Compound & Symmetry & experiment & Theory & Result \\
\hline
orthorhombic Ag$_{4}$SnSe$_{4}$ & Cmcm & - & r²SCAN+rVV10 & density 6.35 g/cc; energy above the lowest-energy combination of other phases 57 meV atom⁻¹; E$_{coh}$ 3.17 eV/atom; density of states at the Fermi level 0.01 per eV per atom \\
rhombohedral Ca$_{3}$SnSe$_{4}$ & R$\bar{3}$m & - & optB86b-vdW & density 4.38 g/cc; energy above the lowest-energy combination of other phases 23 meV atom⁻¹ \\
Mg2Si & Fm-3m & density 1.94 g/cm³ (300 K) & rev-vdW-DF2 & density 2.00 g/cc; energy above the lowest-energy combination of other phases -53 meV atom⁻¹ \\
tetragonal HoPt$_{7}$Si$_{2}$ & I4/mmm & - & r²SCAN & density 16.40 g/cc; energy above the lowest-energy combination of other phases 1 meV atom⁻¹; density of states at the Fermi level 0.27 per eV per atom \\
orthorhombic Y$_{3}$GaO$_{6}$ & Cmc2$_{1}$ & - & r²SCAN+rVV10 & density 5.46 g/cc; energy above the lowest-energy combination of other phases -2 meV atom⁻¹; E$_{coh}$ 6.82 eV/atom \\
cubic Sc$_{3}$MgAg$_{4}$ & Im$\bar{3}$m & - & r²SCAN & density 6.28 g/cc; energy above the lowest-energy combination of other phases 37 meV atom⁻¹; E$_{coh}$ 3.38 eV/atom; density of states at the Fermi level 0.74 per eV per atom \\
tetragonal La$_{4}$Sb$_{2}$Te & I4/mmm & - & r²SCAN+rVV10 & density 6.55 g/cc; energy above the lowest-energy combination of other phases 24 meV atom⁻¹; E$_{coh}$ 5.00 eV/atom; density of states at the Fermi level 0.67 per eV per atom \\
Au3HfTe4 & P-43m & - & r²SCAN & density 8.76 g/cc; energy above the lowest-energy combination of other phases 37 meV atom⁻¹; E$_{coh}$ 3.60 eV/atom; density of states at the Fermi level 0.54 per eV per atom \\
half-Heusler HfCoBi & - & - & r²SCAN+rVV10 & density 12.89 g/cc; energy above the lowest-energy combination of other phases -66 meV atom⁻¹; E$_{coh}$ 5.08 eV/atom \\
orthorhombic Zr$_{3}$N$_{4}$ & Pnma & Zr3N4 (phase not stated): density 5.9 g/cm³ & r²SCAN & density 6.62 g/cc; E$_{coh}$ 6.91 eV/atom \\
ZrTe & P-6m2 & - & r²SCAN+rVV10 & density 7.58 g/cc; energy above the lowest-energy combination of other phases -52 meV atom⁻¹; E$_{coh}$ 5.32 eV/atom; density of states at the Fermi level 0.12 per eV per atom \\
monoclinic Li$_{2}$NiMn(PO$_{4}$)$_{2}$ & P2$_{1}$/m & - & r²SCAN+U & density 3.66 g/cc; energy above the lowest-energy combination of other phases 4 meV atom⁻¹ \\
CdInSbTe & R3m & - & r²SCAN+rVV10 & density 5.70 g/cc; energy above the lowest-energy combination of other phases 17 meV atom⁻¹; E$_{coh}$ 2.66 eV/atom \\
hexagonal Ta$_{2}$V$_{2}$AuC$_{3}$ & P6$_{3}$/mmc & - & r²SCAN & density 12.12 g/cc; energy above the lowest-energy combination of other phases 40 meV atom⁻¹; E$_{coh}$ 7.00 eV/atom; density of states at the Fermi level 0.63 per eV per atom \\
monoclinic Ba$_{3}$V$_{4}$O$_{13}$ & C2/c & - & PBEsol & density 4.12 g/cc; energy above the lowest-energy combination of other phases 0 meV atom⁻¹ \\
rhombohedral La$_{4}$IrSe$_{3}$ & R$\bar{3}$m & - & r²SCAN+rVV10 & density 7.31 g/cc; energy above the lowest-energy combination of other phases 13 meV atom⁻¹; E$_{coh}$ 5.97 eV/atom; density of states at the Fermi level 0.55 per eV per atom \\